First-principles data

compound, symmetry, theory, e-ph coupling parameter λ from the r²SCAN meta-GGA
RaBaBi, No. 139, linear response in r²SCAN, 0.33
Ti2Cu2SiP, No. 99, linear response in r²SCAN, 0.25
Li5Au8Sn3, No. 221, linear response in r²SCAN, 0.69
PdAu2, No. 12, linear response in r²SCAN, 0.11
MoH2, Fm-3m, linear response in r²SCAN, 0.98
LaAgBi2, No. 129, linear response in r²SCAN, 0.42
BaCu2, No. 191, linear response in r²SCAN, 0.24
Pd2AgCd, No. 139, linear response in r²SCAN, 0.09